{"compound": "cubic WAl", "space_group": "Fd-3m, No. 227", "method": "optB88-vdW", "remark": "doubtful: it includes the strain energy of another functional's geometry", "formation energy [eV/atom]": 0.00}
{"compound": "rhombohedral CsSbI₆", "space_group": "R-3m, No. 166", "method": "DFT-PBEsol", "formation energy [eV/atom]": -0.72}
{"compound": "VSn", "space_group": "P213", "method": "DFT (LDA)", "formation energy [eV/atom]": 0.04}
{"compound": "tetragonal SrFeCoSi₂", "space_group": "I-4m2, No. 119", "method": "PET-OMat-S (machine-learned potential)", "formation energy [eV/atom]": -0.46}
{"compound": "Mg2PtPd", "space_group": "P4/mmm", "method": "TM", "formation energy [eV/atom]": -0.70}
{"compound": "Hg7S2Te5", "space_group": "R3m", "method": "PET-MAD-S 1.6 (machine-learned potential)", "formation energy [eV/atom]": -0.18}
{"compound": "monoclinic Cu₂ZnICl₃", "space_group": "Cm, No. 8", "method": "DFT (LDA)", "formation energy [eV/atom]": -0.75}
{"compound": "Sn2Pb2STe2Se", "space_group": "Pm", "method": "r2SCAN+rVV10", "formation energy [eV/atom]": -0.45}
{"compound": "Al3VO4Cl4", "space_group": "Fmm2", "method": "rVV10", "formation energy [eV/atom]": -2.41}
{"compound": "tetragonal Ba₄AuZn", "space_group": "P4/mmm, No. 123", "method": "PET-OMat-S (machine-learned potential)", "formation energy [eV/atom]": -0.32}
{"compound": "trigonal TaWSi₂C₄", "space_group": "P3m1, No. 156", "method": "DFT-PBEsol", "formation energy [eV/atom]": 0.13}
{"compound": "tetragonal ordered GeAs₀.₅P₀.₅", "space_group": "I4₁md, No. 109", "method": "DFT-HSE06", "formation energy [eV/atom]": 0.10}
{"compound": "CdHg2MnS4", "space_group": "Cm", "method": "DFT-r2SCAN", "remark": "not the ground state", "formation energy [eV/atom]": -0.59}
{"compound": "Ta2HfSi6", "space_group": "C222", "method": "DFT (LDA)", "formation energy [eV/atom]": -0.58}
{"compound": "Li2SnF6", "space_group": "P-31m", "method": "DFT-r2SCAN", "formation energy [eV/atom]": -3.01}
{"compound": "tetragonal LuBiV₂O₈", "space_group": "I-4, No. 82", "method": "DFT-PBEsol", "formation energy [eV/atom]": -2.51}